Calculated properties

With transition-state theory with Eckart tunneling on r2SCAN-D4//ωB97X-D3(BJ), we obtain for the gas-phase reaction Ti(OH)3Cl + H2O → Ti(OH)4 + HCl (remark: the same calculation in ωB97M-V missed its lab check on rates) a log10 k at 100 °C (high-pressure limit, k in cm³ molecule⁻¹ s⁻¹) of -15.3, a log10 k at 200 °C (high-pressure limit, k in cm³ molecule⁻¹ s⁻¹) of -15.0, a log10 k at 300 °C (high-pressure limit, k in cm³ molecule⁻¹ s⁻¹) of -14.7 and a log10 k at 400 °C (high-pressure limit, k in cm³ molecule⁻¹ s⁻¹) of -14.5. With transition-state theory with Eckart tunneling on PW6B95-D3(BJ)//ωB97X-D3(BJ), we obtain for the gas-phase abstraction Ru(cod)(CO)3 + O → Ru(cyclo[CH2CH2CHCHCH2CHCHCH])(CO)3 + OH (cod: 1,5-cyclooctadiene) (remark: not checked against measurements; in ωB97M-V at 300 °C it's limited by collisions, so only an upper bound; overstated, as the saddle lies below the reactants; the pair may be trapped as a complex) a log10 k at 100 °C (high-pressure limit, k in cm³ molecule⁻¹ s⁻¹) of -9.2, a log10 k at 200 °C (high-pressure limit, k in cm³ molecule⁻¹ s⁻¹) of -9.2, a log10 k at 300 °C (high-pressure limit, k in cm³ molecule⁻¹ s⁻¹) of -9.2 and a log10 k at 400 °C (high-pressure limit, k in cm³ molecule⁻¹ s⁻¹) of -9.1.